First-principles data

DFT (r2SCAN) gives CaBe2Ge2-type SrPd2Sb2 a CIE L* of 76, an a* coordinate in CIELAB color space of 3, a b* (CIELAB color) of 36 and a CIELAB chroma C* of 36.
DFT (r2SCAN) gives monoclinic Cs2Ti6O13 in No. 12 an average QTAIM atomic volume of Cs of 31.1 Å3, an average QTAIM atomic volume of Ti of 7.1 Å3 and an average QTAIM atomic volume of O of 13.6 Å3.
r2SCAN+rVV10 predicts that monoclinic LaPuNI2Br in No. 12 has a CBM effective mass of 42.00 m0.
DFT (r2SCAN) predicts that orthorhombic ScCuZn2 in No. 63 has an average QTAIM atomic volume of Sc of 11.8 Å3, an average QTAIM atomic volume of Cu of 16.5 Å3 and an average QTAIM atomic volume of Zn of 17.0 Å3.
DFT (r2SCAN) gives SrAuAl in P4/nmm a Drude plasma frequency of 4.96 eV, an RMS Fermi velocity of 6.69 ×10⁵ m/s, a product of electrical resistivity ρ and carrier mean free path λ of 14.1 ×10⁻¹⁶ Ω m², a ħω_p,min of 1.99 eV, a largest principal value of ωp of 5.91 eV and a best-axis ρλ of 10.1 ×10⁻¹⁶ Ω m².
r2SCAN+rVV10 gives tetragonal RbCmS4 in No. 125 a cell volume per atom of 25 Å^3/atom.
r2SCAN + spin-orbit coupling predicts that tetragonal ZrCo2Ni in No. 123 has an anisotropy constant K of 1.32 MJ/m³, a magnetocrystalline anisotropy energy of 0.22 meV per magnetic atom, a magnetic anisotropy field HK of 8.2 T, a magnetic hardness parameter of 3.19, an upper bound on (BH)_max of 33 kJ/m³ and a total spin magnetisation (μ₀M_spin) of 0.40 T.
r2SCAN+rVV10 predicts that C7H9Cl4Hg2NO in P-1 has a splitting of the top two valence bands of 0.00 eV.